Simulation summary

Formula	Case	Theory	Remark	Result
Zn,W-codoped polar orthorhombic Hf$_{0.5}$Zr$_{0.5}$O$_{2}$ (Pca2₁) with 3.12% Zn and 3.12% W on the cation sites	zero stress, one Hf$_{15}$Zr$_{15}$ZnWO$_{64}$ special quasirandom structure (SQS)	hybrid DFT (HSE06)	not checked against measurements	a-axis length 5.258 angstrom; b-axis length 5.038 angstrom; c 5.070 angstrom
perovskite (BaTiO$_{3}$)_8 containing 1 substitutional Pb at Ba positions	space group R3m, zero stress, pseudocubic axes with a ≤ b ≤ c	DFT-LDA	not checked against measurements	unit-cell dimension a 3.942 angstrom; cell length b 3.942 angstrom; lattice constant c 3.942 angstrom; volume per f.u. 61.27 Å³; mean octahedron–anion–octahedron bond angle 173.7 deg; greatest deviation of any interaxial angle from 90° 0.1 deg